| crystal | symmetry | theory | formation energy referenced to the R3m phases of ZnO and MgO [meV per atom] |
|---|---|---|---|
| Mg3 O8 Zn5 | Pm | SevenNet-0 (machine-learned potential) | -7.542 |